Calculated properties

compound & system & theory & remark & result \\
\hline
gas-phase reaction Al(CH3O)I2 → AlHI2 + HCHO & - & transition-state theory on CCSD(T)//PBE0-D3(BJ) with Lindemann falloff & the same calculation in ωB97M-V missed its lab check on main-group rates; the saddle lies below the separated products & log10 of the rate coefficient in s⁻¹ at 300 °C with N2 as bath gas at 100 Pa -4.3 \\
one extra H2O molecule (intact or dissociated into two OH groups) in low-density a-InGaZnO4 (4.75 g/cm³) & at a site beside a void where it rests at charge 0 as two hydroxyls, with O bonded to Zn at 2.08 Å, Zn at 2.13 Å, Zn at 2.16 Å, and O bonded to Zn at 1.99 Å, In at 2.12 Å & HSE06 & a learned potential made the glass; not checked against measurements, and a related check on crystals missed; one site in one model & energy difference ΔE (two hydroxyls minus intact molecule) -1.04 eV \\
PCl3(ads) on clean Ir(111) & non-dissociative adsorption, θ = 0.98 nm⁻² & rev-vdW-DF2 & the same calculation in r2SCAN+rVV10 missed its lab check; at best metastable, as a reacted form is lower in r2SCAN+rVV10 & adsorption energy, defined as E(adsorbate/surface) − E(surface) − E(free adsorbate) -1.88 eV \\
SiMe3(NMe2) adsorbed on α-cristobalite SiO2(101) with 4.9 F per nm² & non-dissociative adsorption, θ = 0.61 nm⁻² & rev-vdW-DF2//r²SCAN+rVV10 & not checked against measurements & adsorption energy, defined as E(adsorbate/surface) − E(surface) − E(free adsorbate) -0.45 eV \\